{"formula": "Ni atom occupying an Ta site in amorphous Ni₅₀Ta₅₀", "case": "mean over sites", "xc": "r²SCAN", "remark": "a learned potential made the glass", "Bader partial charge of nickel [e]": -0.59, "Ni Bader volume [Å^3]": 13.6, "Ni magmom [Bohr magnetons]": 0, "distance between Ni and the closest atom [Å]": 2.43}
{"formula": "Ni_i in amorphous MgAl₂O₄", "case": "charge 0, mean over cells", "xc": "r²SCAN", "remark": "a learned potential made the glass", "Bader charge of Ni at the transition state of migration [e]": -0.06, "net spin moment at the transition state of migration [Bohr magnetons]": 0.0, "shortest interatomic distance to Ni at the migration transition state [Å]": 1.90, "deformation energy of the glass at the diffusion transition state [eV]": 0.82}
{"formula": "α-cristobalite SiO₂(101) surface with 4.9 single silanol groups per nm²", "case": "Ni atom (in a molecule with no bond to the surface; bonded to 4 O) of intact adsorbed Ni(acac)2, coverage 0.61 per nm²", "xc": "r²SCAN on r²SCAN+rVV10 geometries", "ground-state Bader charge of Ni [e]": 1.06, "QTAIM charge of Ni in the presence of the core hole, including the hole's charge [e]": 1.12, "number of electrons gained by the adsorbate on core-hole formation from Bader analysis, which overestimates the charge transfer": 0.08}
{"formula": "clean NiSi(010) surface (indexed in Pnma with b as the shortest axis)", "case": "surface Ni atom (bonded to H and 4 Si, and to C and B of the adsorbate; 0.2 Å above the adsorbate-free surface's top heavy atom) beside intact adsorbed BMe3, coverage 0.89 per nm²", "xc": "r²SCAN on r²SCAN+rVV10 geometries", "remark": "the thin slab distorts; the surface is metastable, as it has a lower form", "ground-state Bader charge of Ni [e]": -0.29, "QTAIM charge of Ni in the presence of the core hole, including the hole's charge [e]": 0.07}